Computed values

| Crystal | Space group | System | Functional | Remark | E_f [eV] |
|---|---|---|---|---|---|
| hafnium tantalum carbide HfTaC2 | P4/mmm | neutral Hf on the Ta site, 32-atom cell, from the pure elements | GGA-PBEsol | - | -0.72 |
| monoclinic sodium hydroxide | - | neutral interstitial F, 24-atom cell, from the pure elements | GGA-PBEsol | - | -1.63 |
| MoSeTe | P-6m2 | neutral Te on the Mo site (next to 6 Se), 24-atom cell, from the pure elements | rVV10 | doubtful: it includes the strain energy of another functional's geometry | 4.78 |
| ordered In0.5Ga0.5N | P-4m2 | neutral In vacancy, 32-atom cell, from the pure elements | GGA-PBEsol | - | 5.96 |